Computed values

ScMn₂ (space group Fd3̄m) by HSE06 (remark: doubtful: the cell isn't fully relaxed) -> DOS within ~0.2 eV of E_F 1.038 states/eV per atom, DOS spin polarization near E_F -79.77 %, largest on-site spin moment 3.643 μ_B
ZnY₂Pd₃ (space group P4/mmm), +2% biaxial strain in the (001) plane, other dimensions held by WC (remark: doubtful: the k-mesh, or the interpolation on it, may be too coarse) -> DOS within ~0.2 eV of E_F 0.513 states/eV per atom
HfMoSe4 (space group Cm) by HSE06+D3(BJ) -> DOS within ~0.2 eV of E_F 0.216 states/eV per atom
HfH₄ (space group C2/c), at 2 GPa by rev-vdW-DF2 -> DOS within ~0.2 eV of E_F 0.058 states/eV per atom